Computed values

| compound | symmetry | system | functional | remark | result | experimental value |
|---|---|---|---|---|---|---|
| CuZn2GaTe4 (copper zinc gallium telluride) | I-42m, tetragonal | (110) face, terminated by CuGaTe2 over Zn2Te2, from the bulk band edges | r²SCAN+rVV10 | - | ionisation energy 4.99 eV | - |
| Li2CN2 | I4/mmm, tetragonal | Cd_Li | DFT-HSE06 | - | (+/-) charge transition level above the VBM 3.20 eV; (+/-) charge transition level below the CBM 1.69 eV | - |
| Ti3Si (titanium silicide) | P42/n, tetragonal | Si_Ti–Ti_Si double antisite, charge: 0 | DFT-r2SCAN | - | swap energy ΔE_swap for two nearby atoms 2.82 eV | - |
| RbGdTe4 (rubidium gadolinium telluride) | P4/nbm, tetragonal | (001) face, terminated by half a plane of Rb over 2 Te | r²SCAN+rVV10 | The ionisation energy lies outside the usual range, so it may be wrong | computed electronic band gap of the surface 0.48 eV | - |
| ThTe3 (thorium telluride) | Cmcm, orthorhombic | - | DFT-HSE06 | - | computed monolayer band gap 1.33 eV | - |
| LaP0.756Sb0.244 | Fm-3m, cubic | substitutionally disordered alloy | r²SCAN+rVV10 | - | formation enthalpy -1.71 eV/atom | - |
| La5Si3O13 | P63/m, hexagonal | - | DFT-r2SCAN | - | formation enthalpy -3.50 eV/atom | - |
| ZnInGaO4 (zinc indium gallium oxide) | R3m, rhombohedral | F_i | r²SCAN with HSE06 band edges | further charges may be stable | PL FWHM (300 K, electron capture, initial charge 0) 0.60 eV | - |
| Sc4GeTe4 | C2/m | (101) surface, ending in Sc4GeTe4 over Sc4GeTe4 | r²SCAN+rVV10 | - | specific surface energy 0.62 J/m2 | - |
| K3NbS4 (potassium niobium sulfide) | Pnma, orthorhombic | (001) face, terminated by S over 2 K | r²SCAN+rVV10 | - | surface relaxation Δz of the outer S atoms (relative to the slab center, outward positive) 0.08 Å | - |
| Ti6O (titanium oxide) | P-31c, trigonal | (0001) face, terminated by half a plane of O over 3 Ti | DFT-r2SCAN | - | surface relaxation Δz of the outer O atoms (relative to the slab center, outward positive) -0.26 Å | - |
| diamond cubic Si | Fd-3m, cubic | As_Si–Zn_Si | DFT-HSE06 | - | (+/0) charge transition level above the VBM 0.01 eV; (+/0) charge transition level below the CBM 1.13 eV; (0/-) charge transition level above the VBM 0.32 eV; (0/-) charge transition level below the CBM 0.82 eV | - |
| K2MnP2S6 (011) | P21/c, monoclinic | terminated by KS2 over K | r²SCAN+rVV10 | - | direction-averaged surface stress (tensile positive) 0.2 N/m | - |
| Cu2HgSnSe2S2 (100) | C2, monoclinic | terminated by half a plane of Cu over SeS | DFT-r2SCAN | - | surface relaxation Δz of the outer Cu atoms (relative to the slab center, outward positive) -1.14 Å | - |
| kagome Fe3Sn2 | R-3m | dilute As solute | DFT-r2SCAN | it replaces Sn; with a chemical potential of 0.0 eV for the replaced atom | heat of solution with respect to the pure elemental solute -0.40 eV | - |
| stannite-type Cu2ZnSnS4 | - | V_Zn^0, Zn-rich | DFT-r2SCAN | - | defect formation energy without geometry optimisation 2.47 eV; ΔM_net 0.0 Bohr magnetons | - |
| Cu2ZnSiSe0.417S3.583 | Pmn21, orthorhombic | substitutionally disordered alloy | DFT-HSE06 | - | computed band gap 2.56 eV | - |
| intermetallic CaIn3Bi4 (001) | C2/m, monoclinic | terminated by In over Bi and, on the other side, terminated by Bi over In | r²SCAN+rVV10 | - | avg. surface energy γs 0.42 J/m2; mean surface stress (fxx + fyy)/2 (tension positive) 0.7 N/m | - |
| TeSe2 | R-3m, rhombohedral | Te_i | DFT-HSE06 | further charges may be stable | (+/0) charge transition level above the VBM 0.41 eV; (+/0) charge transition level below the CBM 0.00 eV | - |
| RbOH·H2O | Cmc21, orthorhombic | F_O, at (0, 0.16, 0.49) on Wyckoff site 4a, growth optimized to form this defect | r²SCAN with HSE06 band edges | - | defect formation energy at the valence band maximum (q = +1) -2.72 eV; defect formation energy at the valence band maximum (q = -1) 5.26 eV | - |
| alpha-Bi2O3 | P21/c, monoclinic | O_i, at the defect's most favorable μ limit | r²SCAN with HSE06 band edges | - | defect formation energy at the valence band maximum (q = +2) 0.45 eV; defect formation energy at the valence band maximum (q = +1) 1.64 eV; defect formation energy at the valence band maximum (q = 0) 2.27 eV; defect formation energy at the valence band maximum (q = -2) 4.52 eV | - |
| InAlO3 (indium aluminum oxide) | P63/mmc, hexagonal | H_i, at the defect's most favorable μ limit | r²SCAN with HSE06 band edges | - | ΔHf (EF = E_VBM + Eg/2) 0.70 eV | - |
| γ-TeO2 | P212121, orthorhombic | - | DFT-r2SCAN | - | E_above_hull 0.0 meV atom⁻¹; cohesive energy 3.71 eV/atom; volumetric mass density 5.58 g/cm³; formation energy per atom including spin-orbit coupling -1.038 eV/atom | TeO2 (P41212): cohesive energy = 241.8 kcal/mol, density = 5.9 g/cm³, formation enthalpy = -322.4 kJ/mol (298 K) |
| Ba3Al(BO3)3 | R-3, rhombohedral | V_Ba | DD-RSH-CAM | - | (-/2-) charge transition level above the VBM 2.69 eV; (-/2-) charge transition level below the CBM 5.57 eV | - |